Computed values

r²SCAN predicts that interstitial O paired with F sitting off-centre in the Ru vacancy in RuAl (space group Pm3̄m, No. 221) (CsCl type structure, 108-site supercell, 2.90 Å apart, sharing no host neighbours, F beside 2 Al, O beside 2 Al) has a relaxation volume change ΔV_rel on pairing of -1.3 Å3, a maximum host-atom displacement of 0.29 Å, a Bader charge on F of -0.92 e, a d_min(F-Al) of 1.99 Å, a displacement of F from the ideal lattice site of 0.88 Å and a Bader charge on O of -1.43 e. r²SCAN gives the interstitial-substitutional C-S pair (S on the Ru site) in Ru (space group P6₃/mmc, No. 194) (96-site cell, 1.77 Å separation, no common host neighbours, C with 4 Ru neighbours) a relaxation volume change ΔV_rel on pairing of -3.2 Å3, a maximum host-atom displacement of 0.18 Å, a Bader charge on C of -0.66 e, a d_min(C-Ru) of 2.04 Å, a Bader charge on S of -0.28 e and a d_min(S-Ru) of 2.21 Å. r²SCAN predicts that the substitutional Mn-F pair (both on Cu sites) in Cu (space group Fm3̄m, No. 225) (108-site cell, d = 4.00 Å (sites 3.57 Å apart), no host neighbours in common) has a relaxation volume change ΔV_rel on pairing of 0.1 Å3, a maximum host-atom displacement of 0.07 Å, a Bader charge on Mn of 0.71 e, a d_min(Mn-Cu) of 2.55 Å, a displacement of Mn from the ideal lattice site of 0.00 Å and a Bader charge on F of -0.75 e.